Computed values

BaSrAuAg in F-43m
functional: GGA-PBEsol
phonon-limited resistivity at 300 K: 24.6 μΩ cm

Pt2CuLi in Pmmm
functional: r²SCAN
phonon-limited resistivity at 300 K: 11.6 μΩ cm

A15 Mo$_3$Sn in No. 223
functional: r²SCAN
phonon-limited resistivity at 300 K: 17.8 μΩ cm

Sr-Ni-Cu compound SrNiCu$_2$ in No. 160
functional: r²SCAN
phonon-limited resistivity at 300 K: 6.5 μΩ cm

Au-Ag-Cu compound Au$_2$AgCu in No. 65
functional: GGA-PBEsol
phonon-limited resistivity at 300 K: 3.1 μΩ cm

Cu-Mg-Al compound Cu$_6$MgAl in No. 187, on the lattice of Cu6ZnAl
functional: r²SCAN
phonon-limited resistivity at 300 K: 4.7 μΩ cm

Au-Ag-Sn compound AuAg$_2$Sn in No. 123
functional: r²SCAN
phonon-limited resistivity at 300 K: 9.6 μΩ cm

Sr-Ag-In compound SrAg$_5$In in No. 119
functional: GGA-PBEsol
phonon-limited resistivity at 300 K: 14.2 μΩ cm

SrZn in Cmcm, on the lattice of SrAl
functional: r²SCAN
phonon-limited resistivity at 300 K: 30.4 μΩ cm

Sr-Ag-Al compound Sr$_2$AgAl in No. 225
functional: GGA-PBEsol
phonon-limited resistivity at 300 K: 37.1 μΩ cm

Ca-Pt-Au compound Ca$_2$PtAu$_3$ in No. 166, on the lattice of Ca2PtNi3
functional: GGA-PBEsol
phonon-limited resistivity at 300 K: 15.0 μΩ cm

tantalum titanium silicide TaTiSi$_4$ in No. 38, on the lattice of ZrTiSi4
functional: r²SCAN
phonon-limited resistivity at 300 K: 45.8 μΩ cm

Pt-Cd compound Pt$_3$Cd in No. 65, on the lattice of Pt3In
functional: GGA-PBEsol
phonon-limited resistivity at 300 K: 10.8 μΩ cm

Ta-Nb-V compound TaNbV$_4$ in No. 216
functional: r²SCAN
remark: doubtful
phonon-limited resistivity at 300 K: 115.7 μΩ cm

Ti-W-Cu compound TiWCu in No. 129
functional: r²SCAN
phonon-limited resistivity at 300 K: 14.2 μΩ cm

Zr-Cu-Ga-Al compound ZrCuGaAl in No. 47
functional: r²SCAN
phonon-limited resistivity at 300 K: 15.5 μΩ cm

Ru-Cd-Al compound Ru$_3$CdAl$_4$ in No. 47
functional: GGA-PBEsol
phonon-limited resistivity at 300 K: 9.8 μΩ cm

Ca3GaN in Pm-3m
functional: GGA-PBEsol
remark: doubtful: two programs disagree under PBEsol
phonon-limited resistivity at 300 K: 44.1 μΩ cm

strontium nickel silicide SrNi$_2$Si in No. 166
functional: GGA-PBEsol
phonon-limited resistivity at 300 K: 11.0 μΩ cm

W-V compound W$_3$V in No. 225
functional: r²SCAN
remark: doubtful: two programs disagree under PBEsol
phonon-limited resistivity at 300 K: 4.4 μΩ cm

YRu$_2$GeP in No. 107
functional: GGA-PBEsol
phonon-limited resistivity at 300 K: 13.5 μΩ cm

nickel diarsenide in No. 58, on the lattice of NiP2
functional: GGA-PBEsol
phonon-limited resistivity at 300 K: 11.9 μΩ cm

HfZrCSe in No. 160, on the lattice of HfZrCS
functional: r²SCAN
remark: doubtful
phonon-limited resistivity at 300 K: 28.8 μΩ cm

Ta-Nb compound TaNb$_3$ in No. 63, on the lattice of TaW3
functional: GGA-PBEsol
phonon-limited resistivity at 300 K: 14.5 μΩ cm

hafnium niobium silicide Hf$_2$NbSi in No. 123
functional: r²SCAN
phonon-limited resistivity at 300 K: 35.6 μΩ cm

Sr-Pt-Zn compound SrPtZn$_2$ in No. 160
functional: r²SCAN
phonon-limited resistivity at 300 K: 21.0 μΩ cm

Ta-Pd-Cu compound TaPd$_2$Cu in No. 139
functional: r²SCAN
phonon-limited resistivity at 300 K: 33.6 μΩ cm

MoAlSi in Fdd2
functional: r²SCAN
phonon-limited resistivity at 300 K: 32.9 μΩ cm

ScZr$_2$PdCu$_2$Al$_3$ in No. 38
functional: r²SCAN
phonon-limited resistivity at 300 K: 45.4 μΩ cm

MgScZnNi in F-43m
functional: r²SCAN
phonon-limited resistivity at 300 K: 14.9 μΩ cm

Nb4B2SnGe in P-6m2
functional: GGA-PBEsol
phonon-limited resistivity at 300 K: 27.9 μΩ cm

W$_2$Mo$_4$C$_5$Si in No. 156
functional: r²SCAN
phonon-limited resistivity at 300 K: 28.6 μΩ cm